Computed values

Crystal; System; Theory; Remark; Quadrupole coupling C_Q of ¹⁷O [MHz]
amorphous InGaZnO4 (cooled at 3 K/ps); "O atom (bonded to 3 Ga; 3.14 Å from the defect) at an O vacancy holding one H (charge -1; as H on metal; the missing O was bonded to 2 In and 1 Zn; nearest metals In at 1.8 Å, In at 1.8 Å, Zn at 2.0 Å, Ga at 3.0 Å and Ga at 3.4 Å)"; LAK on r2SCAN geometries; "such values missed their lab check; a learned potential made the glass; metals trap two of the electrons, and in HSE06 such forms are almost never as stable as charge +1"; 5.86